Calculated properties

When Al3PtMg3Ge2 (No. 189) (compare: mixture) is calculated with BEEF-vdW against the same mixture relaxed again, the E(compound) − E(competing-phase mixture) in BEEF-vdW is -18 meV/atom.